When O_i in low-density a-InGaZnO4 (ρ = 5.24 g/cm³) (site whose relaxed q = 0 state is a peroxy group, bonds in Å: first O to Ga 1.94 and 1.97, second O to Zn 1.97 and In 2.34) is calculated with DD-PBE0 (remark: a learned potential made the glass; not checked against measurements, and a related check on crystals missed; one site in one model; includes a lasting rearrangement of the glass), the transition level (0/2-) below E_c is 1.42 eV and the transition level (0/2-) above E_v is 2.48 eV.